TASK predicts that Nb on Hf's site near the interface of monoclinic HfO2(001) on amorphous SiO2 (1.0 Å into the monoclinic HfO2 from interface 2, at a site bonded to 7 O) (remark: one site in one model; the same calculation in HSE06 missed its lab check) has a +1/0 transition energy with respect to the valence-band top of monoclinic HfO$_2$ of 4.04 eV and a 0/-1 transition energy with respect to the valence-band top of monoclinic HfO$_2$ of 4.68 eV.